Simulation summary

Calculations on F on O's site next to Zr on Y's site in cubic Y2O3 (Ia-3) (charge -1, spin 1/2, on the Y site with 6 O at a mean 2.28 Å, about C1 symmetry, nucleus: Y with 6 O at 2.23 to 2.36 Å, 3.76 Å from the atom with the most spin) with HSE06 (remark: hardly checked against measurements for such a metal; the orbital term is left out, and may be large; the isotropic part lacks core polarization) yield a ⁸⁹Y principal hyperfine coupling constant (smallest in magnitude) of -14.8 MHz, an intermediate-magnitude principal value of the ⁸⁹Y hyperfine tensor of -15.7 MHz and a largest-magnitude principal value of the ⁸⁹Y hyperfine tensor of -22.7 MHz.